Simulation summary

With DFT-r2SCAN, we obtain for SrAg₄Bi₂ (R3̄m, rhombohedral) a reflectance at a wavelength of 450 nm of 46 %, a reflectance at a wavelength of 550 nm of 52 %, a reflectance at a wavelength of 633 nm of 54 % and a reflectance at a wavelength of 650 nm of 54 %.

Calculations on VMn₆Ge (P4/mmm, tetragonal) with DFT-r2SCAN yield a real permittivity ε′ at 633 nm of 2.6 and an imaginary part of the relative permittivity at 633 nm of 16.